Calculated properties

HSE06 predicts that a (11-20) film of Ti2InN (about 9 Å thick (on the ordered crystal's own axes), with Sc for the outermost In) (remark: doubtful) has a WF of 3.24 eV.

HSE12s gives the (100) surface plane of tetragonal In2Ti5Sb (space group I4/mmm) (10.4 Å film) a WF of 4.17 eV.

BEEF-vdW predicts that a (001) surface slab of AuPtTi (about 8 Å thick (on the ordered crystal's own axes), with Ag for the outermost Au) has a WF of 4.54 eV.

PBEsol gives the (100) surface plane of tetragonal ZnNbTi2 (space group I4/mmm) (3.9 Å film) a WF of 4.07 eV.

r2SCAN predicts that the (010) surface plane of monoclinic Ni4Co2La3 (space group C2/m) (7.9 Å film) has a WF of 3.21 eV.

r2SCAN predicts that the (10-10) surface plane of trigonal Sc2YS3 (space group P-3m1) (6.4 Å film) has a WF of 3.77 eV.

GAM predicts that the (010) surface plane of orthorhombic ZrGe (space group Cmcm) (15.1 Å film) has a WF of 3.28 eV.

PBEsol gives the (110) surface plane of half-Heusler IrTaGe (6.3 Å film) a WF of 4.49 eV.